Computed values

We ran r²SCANh on MgZn6Se7 (magnesium zinc selenide) (R3m, rhombohedral) and found that its theoretical smallest direct gap is 2.551 eV.
When the V-W compound V2W (Fmmm, orthorhombic) is calculated with WC, the density of states within about 0.4 eV of the Fermi level is 1.198 states/eV per atom.
When N9 Sb1 (R-3, rhombohedral) (at 8 GPa) is calculated with LDA, the theoretical smallest direct gap is 2.028 eV.
We ran WC on TiRu5Si4 (titanium ruthenium silicide) (P4/mmm, tetragonal) and found that its energy of formation is -0.7 eV per atom.
When W2Ru5Ag (Amm2) is calculated with PBEsol, the bulk modulus is 308 GPa.
When RbHgScF6 (rubidium mercury scandium fluoride) (P312, trigonal) (-2.4% uniaxial strain along [11-20]) is calculated with PBEsol, the theoretical band gap is 3.4 eV.
We ran r2SCAN on ordered ZnS0.5Se0.5 (P3m1, trigonal) and found that its theoretical band gap is 2.1 eV.
When H2 Se1 Te3 Y2 (Pm, monoclinic) is calculated with LDA (remark: doubtful: it includes the strain energy of another functional's geometry), the energy of mixing from YHSe2 and YHTe2 in the P21/m structure is 13.10 meV/atom.
When NaPt2Se3 (R-3m) is calculated with Hartree-Fock (remark: doubtful: it relaxed to a cell whose proportions differ from the given one's by over 8%), the shear modulus (Hill average) is 11.06 GPa, the Young's modulus (Hill average) is 29.77 GPa, the elastic constant C11 is 108.5 GPa, the elastic constant C12 is 32.48 GPa and the elastic constant C13 is 10.50 GPa.
We ran TASK on Ba2AuP (barium gold phosphide) (Fm-3m, cubic) and found that its hole mass (harmonic mean over directions) is 0.313 m_e.
When S3 Se1 V1 W1 (P3m1, trigonal) is calculated with HSE06+D3(BJ), the lowest optical phonon at the zone centre (negative if imaginary) is 35.87 cm⁻¹.
We ran PBEsol on Ag1 Au5 Nb1 S8 Ta1 (P-4m2, tetragonal) and found that its mean electron mass is 0.26 electron masses.
We ran PBEsol on BiSb5O8S (P1) and found that its volume is 17 Å³ per atom.
We ran SevenNet-0+D3(BJ) (machine-learned potential) on Cl2 O1 Te1 (Pca21, orthorhombic) and found that its energy of formation is -0.9 eV per atom.
When K2SbO3F (I4mm) is calculated with HLE16, the mean electronic relative permittivity is 2.950 and the long-wavelength refractive index (mean over directions) is 1.717.
When In5 N1 P4 (R3m, rhombohedral) is calculated with HSE06, the volume is 24 Å³ per atom.
When ordered MgMnSi0.75Ge0.25 (I4mm, tetragonal) (+1.5% uniaxial strain along [110]) is calculated with r2SCAN (remark: not the ground state; doubtful: the cells may be in different spin or electronic states, so their differences needn't come from the stated change), the net moment is 1.1 μB per atom.
When C3 Si2 Ti1 (P3m1, trigonal) is calculated with MACE-MPA-0 (machine-learned potential), the bulk modulus is 180 GPa.
We ran r2SCAN on the Ca-Mg-Bi compound CaMg2Bi2 (P-3m1, trigonal) (-1.5% biaxial strain in the (0001) plane) and found that its strain normal to the (0001) plane is 0.859 %.
We ran PBEsol+DMFT on LaZrCo2Si2 (lanthanum zirconium cobalt silicide) (P-3m1, trigonal) (-2% biaxial strain in the (0001) plane) and found that its largest lasting moment of a d shell in the paramagnet is 0.234 μB, its largest instantaneous moment of a d shell is 1.435 μB and its mass enhancement of the quasiparticles is 1.319.
We ran HSE06 on CsCu3S2 (C2/m) (on the lattice of TlCu3S2) and found that its theoretical smallest direct gap is 1.888 eV.
When Zn8Se5Te3 (P3m1) is calculated with HISS, the theoretical smallest direct gap is 1.798 eV.
When the Mn-Fe compound Mn2Fe3 (Fmmm, orthorhombic) is calculated with r2SCAN, the volume is 11 Å³ per atom.
When Sc2GaN3 (scandium gallium nitride) (P-3m1, trigonal) (+1% biaxial strain in the (0001) plane, other dimensions held) is calculated with HSE06, the theoretical smallest direct gap is 3.232 eV.
When S3 Se1 Sn1 Zr1 (P3m1, trigonal) is calculated with SCAN+rVV10, the volume is 24 Å³ per atom.
We ran PBEsol on HfMoSi (hafnium molybdenum silicide) (P-62m, hexagonal) (on the lattice of TaMoSi) and found that its resistivity from phonons at 300 K (in the basal plane) is 124.3 μΩ cm, its resistivity from phonons at 300 K (along c) is 40.38 μΩ cm, its electron-phonon coupling constant λ is 0.744 and its electrons' mean free path at 300 K is 2.088 nm.
We ran PBEsol on B7 N4 P3 (I-4m2, tetragonal) (at 1.5 GPa) and found that its theoretical band gap is 0.5 eV.
When NiZnAs (nickel zinc arsenide) (F-43m, cubic) is calculated with PBEsol+DMFT, the largest lasting moment of a d shell in the paramagnet is 0.053 μB, the largest instantaneous moment of a d shell is 0.945 μB and the mass enhancement of the quasiparticles is 1.158.
When Zr2AgSi (zirconium silver silicide) (P4/mmm, tetragonal) (on the lattice of Zr2AgAl) is calculated with WC, the density of states within about 0.2 eV of the Fermi level is 0.775 states/eV per atom and the mean Fermi velocity is 3.748 10⁵ m/s.
When Br3 Sb1 (P-1, triclinic) is calculated with HSE06+D3(BJ), the theoretical smallest direct gap is 3.467 eV.
When Ge1 La2 Ni2 P1 (P-6m2, hexagonal) is calculated with LAK, the density of states within about 0.2 eV of the Fermi level is 0.591 states/eV per atom.
When S4 Se2 V2 Zr1 (P-3m1, trigonal) (-1.5% biaxial strain in the (0001) plane) is calculated with r²SCAN+rVV10, the lowest optical phonon at the zone centre (negative if imaginary) is 27.73 cm⁻¹.